monolayer CdCl2 on monolayer HfSe2 in antiparallel AbC AcB stacking, stacking notation starts at the bottom, capitals mark anions, common in-plane lattice imposed on the layers | rev-vdW-DF2 with spin-orbit coupling (remark: not checked against measurements) | valence band maximum at the Γ point with respect to the top-surface vacuum level -5.503 eV | layer 1 character of the valence-band maximum (bottom layer = 1) 100 % | layer 2 character of the valence-band maximum (bottom layer = 1) 0.00 % | conduction band minimum at M relative to the top vacuum level -5.086 eV | wavefunction weight on layer 1 from the bottom at the conduction band edge E_c 100 % | wavefunction weight on layer 2 from the bottom at the conduction band edge E_c 0.00 %
cubic AlOs (Pm-3m, no. 221), Fe atom occupying an Os lattice site (FeOs), rich limits from the elemental reference phases or the onset of spontaneous vacancy formation, neglecting secondary compound phases | r2SCAN (remark: not checked against measurements) | defect formation energy of dissolved Fe, Os-rich chemical potentials, bulk Fe reference 0.34 eV | defect formation energy of dissolved Fe, Al-rich chemical potentials, bulk Fe reference -0.55 eV